Simulation summary

| formula | system | theory | remark | result |
|---|---|---|---|---|
| amorphous SiO2 with 4.1 OH per nm² | reaction O-H* + O-Zr(NEtMe)3* → (O)2Zr(NEtMe)2* + HNEtMe (later ligand exchange; following O-H* + Zr(NEtMe)4 → O-Zr(NEtMe)3* + HNEtMe; the grafted Zr is bonded to one O of the surface), 1.45 nm² cell | HSE06-D3(BJ)//r2SCAN+rVV10 | not checked against measurements; one patch of a glass that a learned potential made | reaction energy (to the separated products, at the best site found) -0.14 eV |
| Si(111), with one Cl on each top Si atom | etch step (*Si)SiCl3 → *SiCl + SiCl2(g) (SiCl2 leaving; once the site has reacted with 2 HCl), 1.15 nm² cell | r2SCAN+rVV10 | this method missed its lab check on desorption; includes the strain of a crowded layer | reaction energy (to the separated products) 0.42 eV; desorption energy of the gaseous product 0.31 eV |